Computed values

At the scalar-relativistic r2SCAN level, an isolated neutral Rb–Ba atom pair (lowest electronic state found, relative to the separate atoms) (remark: not checked against measurements) shows an interaction energy (2.4 Å apart) of 3.320 eV, an interaction energy (2.6 Å apart) of 1.910 eV, an interaction energy (2.8 Å apart) of 1.128 eV, an interaction energy (3 Å apart) of 0.660 eV, an interaction energy (3.25 Å apart) of 0.299 eV and an interaction energy (3.5 Å apart) of 0.087 eV.
According to PBEsol on rescaled r2SCAN geometries, a free-standing 1.18 nm thick (001) film of NbAs in I41md (8 atomic layers, unlike faces with the top one Nb-terminated, with 8.3 H atoms/nm² adsorbed in an ordered layer on the top face, 300 K, current along the less conductive in-plane <100> axis) (remark: not checked against measurements; functionals differ widely on its moments) has a ballistic conductance per width (Fermi level shifted by -0.2 eV) of 5.59 G₀/nm, a ballistic conductance per width (Fermi level shifted by -0.1 eV) of 5.31 G₀/nm, a ballistic conductance per width (Fermi level shifted by +0.1 eV) of 3.73 G₀/nm and a ballistic conductance per width (Fermi level shifted by +0.2 eV) of 2.28 G₀/nm.
At the PBEsol on HSE06 geometries level, S on O's site in α-quartz SiO2 in P3221 (charge +1, spin 1/2, about C1 symmetry, nucleus: O with 2 Si at 1.59 to 1.63 Å, 2.87 Å from the atom with the most spin) shows an isotropic ¹⁷O hyperfine coupling a of -4.60 MHz, an axial ¹⁷O hyperfine coupling b (A∥ = a + 2b) of -7.18 MHz, a quadrupole coupling eQVzz/h of ¹⁷O of -4.60 MHz and a net spin on the atom (in its Voronoi cell) of 0.043 electrons.
At the GGA-PBEsol level, silicon-doped wurtzite AlN (6.25% of the cation sites) with 2.08% compensating cation vacancies ((0001) film at +1% biaxial strain, one quasi-random Al44Si3N48 cell) (remark: the same calculation in HSE06 missed its lab check) shows a computed band gap (counting any defect levels) of 2.5 eV.
At the HSE06-D3(BJ)//r2SCAN+rVV10 level, the reaction MoCl5 → MoCl4* + Cl* at a full inhibitor layer of HCOOH (bound by HCOOH + OH* → CHO2* + H2O; 4.5 per nm²), less one molecule per cell, on amorphous Al2O3 with 7.2 OH per nm² (1.11 nm² cell) (remark: not checked against measurements; one patch of a glass that a learned potential made; the slab has a lower form) shows a reaction energy (from the separated reactants to the adsorbed products) of 0.25 eV.
At the HSE level, an O vacancy with added 2 H near the interface of amorphous Al2O3 on β-Ga2O3(-201) (1.1 Å into the amorphous Al2O3 from interface 1) (remark: one site in one model; the passivant doesn't stay bonded at the defect; its depth differs with its charge) shows a net spin moment (charge state +4) of 0.00 μB.
At the r²SCAN level, the Σ5 (210)[001] symmetric tilt grain boundary in diamond-cubic C (remark: from thin grains and few k-points, so it can be tenths of an eV off) shows a highest occupied level relative to the bulk valence band maximum of -0.15 eV and a lowest empty level relative to the bulk conduction band minimum of -0.59 eV.
According to ωB97M-V/SMD//B3LYP-D4, the aqueous cleavage of the Sn-O bond of Sn(CH3)(OH)2-OSn(OH)2CH3 (a cluster model of a tin-oxo resist) by F⁻ (3 further explicit waters, etchant at 1 mol/L, a path on which the metal first binds the new group) (remark: this method missed its lab check; includes the metal's uptake of water; the metal may hold too few waters; forms with a further bridge, which can be much lower, were left out) has an electronic energy of the reactant complex relative to the separated reactants of -68.3 kJ/mol, an electronic energy of the first transition state relative to the separated reactants (Sn-F forms) of -67.5 kJ/mol, an electronic energy of the intermediate relative to the separated reactants (with the bond whole and a new group other than water on the metal) of -118.8 kJ/mol, an electronic energy of the second transition state relative to the separated reactants (Sn-O breaks) of -76.7 kJ/mol and an electronic energy of the product complex relative to the separated reactants of -84.2 kJ/mol.